tetragonal (P42/nmc) Hf0.5Zr0.5O2 with Ge on 6.25% of the cation sites, clamped to the polar phase's (001) plane at -3% biaxial strain, in its own lowest orientation, one quasi-random Hf15Zr15Ge2O64 cell by r2SCAN+rVV10 (remark: the tetragonal cell is distorted, and is tetragonal only on average) → effective coordination number around Ge 4.0, d$_{mean}$(Ge), bond length 1.771 Å, effective coordination number around Hf 6.2, d$_{mean}$(Hf), bond length 2.099 Å, effective coordination number around Zr 6.5, d$_{mean}$(Zr), bond length 2.128 Å